DFT results

Compound & System & Method & Remark & Areal density of contacts from the film's O to the electrode's W [per nm²] & Shortest length of contacts from the film's O to the electrode's W [Å] & Mean length of contacts from the film's O to the electrode's W [Å] & Areal density of contacts from the film's Zr to the electrode's W [per nm²] & Shortest length of contacts from the film's Zr to the electrode's W [Å] & Mean length of contacts from the film's Zr to the electrode's W [Å] \\
\hline
shorted metal-ferroelectric-metal structure of Pca2_1 ZrO$_2$(001) with W(110) as top and bottom electrodes & 8 cation planes thick, bcc W strained to fit the film, abrupt single-domain model, polarization counted from cubic fluorite, with 1 O removed for each outermost cation at its top interface, polarized toward the top interface, at the interface that the polarization points away from & r²SCAN+rVV10 & not checked against measurements & 17.5 & 2.04 & 2.17 & 28.8 & 2.95 & 3.42 \\